Q: What does r2SCAN+rVV10 give for monoclinic BaNiScTe<sub>3</sub> (C2/m, monoclinic)?
A: The nearest neighbours (Ni–Te) is 2.54 Å, the nearest neighbours (Sc–Te) is 2.87 Å and the nearest neighbours (Ba–Te) is 3.45 Å.

Q: What does r2SCAN give for tetragonal Zr<sub>2</sub>Ti<sub>5</sub>Co<sub>2</sub>Rh (P4/mbm, tetragonal)?
A: The resistivity times mean free path along worst axis is 27.9 ×10⁻¹⁶ Ω m².

Q: What does r2SCAN shifted to the HSE06 gap give for monoclinic Na<sub>2</sub>RhH<sub>2</sub>F<sub>8</sub> (C2/m, monoclinic)?
A: The refractive index at long wavelengths is 1.55, the electronic permittivity is 2.41, the refractive index at 589 nm is 1.58, the birefringence at long wavelengths is 0.043, the birefringence at 589 nm is 0.056 and the onset of direct absorption at 1 per μm is 2.58 eV.

Q: What does HSE06 give for monoclinic Li<sub>2</sub>MnZrS<sub>4</sub> (P2/m, monoclinic)?
A: The calculated least direct gap is 1.02 eV.

Task: estimate the r2SCAN shifted to the HSE06 gap result for monoclinic calcium gallium sulfide (CaGa<sub>2</sub>S<sub>4</sub>) (P2<sub>1</sub>/c, monoclinic).
Answer: onset of direct absorption at 1 per μm 4.07 eV, calculated onset above band gap 0.53 eV, onset of direct absorption at 10 per μm 4.58 eV, direct absorption at 589 nm 0.00 per μm and efficiency of an ideal solar cell 0.5 μm thick by direct absorption 0.1 %

Task: estimate the r2SCAN result for rhombohedral Sc<sub>2</sub>Ni<sub>3</sub>Ru (R-3m, rhombohedral).
Answer: formation energy -0.45 eV per atom

Q: What does r2SCAN give for trigonal K<sub>2</sub>ZrAs<sub>2</sub>O<sub>6</sub> (P-3m1, trigonal)?
A: The field gradient Vzz (K) is 1.85 ×10²¹ V/m², the field gradient's asymmetry (K) is 0.00, the quadrupole coupling size (K) is 2.70 MHz, the highest NQR line (K) is 1.35 MHz, the field gradient Vzz (Zr) is 3.18 ×10²¹ V/m² and the field gradient's asymmetry (Zr) is 0.00.

Task: estimate the r2SCAN+rVV10 result for orthorhombic La<sub>4</sub>AsP<sub>2</sub> (Cmcm, orthorhombic).
Answer: largest spin moment within a sphere 0.09 μB

Task: estimate the r2SCAN result for hexagonal La<sub>3</sub>NiGa<sub>5</sub> (P-62m, hexagonal).
Answer: reflectance (450 nm) 57 %, reflectance (550 nm) 58 %, reflectance (633 nm) 59 % and reflectance (650 nm) 59 %

Task: estimate the r2SCAN result for orthorhombic ScZrAl<sub>2</sub> (Amm2, orthorhombic).
Answer: plasma frequency 3.70 eV, rms Fermi velocity 3.85 ×10⁵ m/s, resistivity times mean free path 15.1 ×10⁻¹⁶ Ω m², lowest plasma frequency 2.58 eV, highest plasma frequency 5.17 eV and resistivity times mean free path along best axis 8.14 ×10⁻¹⁶ Ω m²

Task: estimate the r2SCAN result for monoclinic CsKRuF<sub>6</sub> (Cm, monoclinic).
Answer: volume 17.2 Å³ per atom

Q: What does r2SCAN+rVV10 give for cubic Cs<sub>2</sub>YAgAt<sub>6</sub> (Fm-3m, cubic)?
A: The volume is 46.4 Å³ per atom.